Simulation summary

Lu$_5$Se$_4$S [I4/mmm, #139] ((001) in-plane biaxial strain of -3%, no out-of-plane cell relaxation) was studied in DFT-r2SCAN, where its density of states within about 0.2 eV of the Fermi energy equals 0.303 states/eV per atom and its average in-plane stress (σ$_{xx}$ + σ$_{yy}$)/2 (tensile > 0) equals -8.685 GPa.